Within r²SCAN, ordered Ni$_4$Zn$_{1.5}$Hg$_{1.5}$Ge (space group Amm2) (remark: doubtful: the cell and its end members may not have kept one structure) is found to have a ΔE$_{mix}$ vs. I4/mmm Ni$_4$Zn$_3$Ge and I4/mmm Ni$_4$Hg$_3$Ge of 62.55 meV per atom.